When a surface Pd atom (bonded to 9 Pd, and to Co of the adsorbate; 0.1 Å above the adsorbate-free surface's top heavy atom; one of 2 alike) beside the adsorbed product of the step CoCp(CO)2 → Co(C5H5)(CO)* + CO* on adsorbate-free Pd(111) (coverage 0.95 per nm²) is calculated with r²SCAN ΔSCF on r²SCAN+rVV10 geometries (remark: its lab check passed, but had no case like this; may be in another magnetic state; the product may have lower forms), the core-level Pd 3d5/2 binding energy (from the Fermi level, calibrated to one measured line) is 335.20 eV, the core-level Pd 3d5/2 binding-energy shift (relative to the substrate's own line) is 0.11 eV, the initial-state part of the Pd 3d5/2 shift (relative to the substrate's own line) is -0.10 eV and the final-state (screening) part of the Pd 3d5/2 shift (relative to the substrate's own line) is 0.21 eV.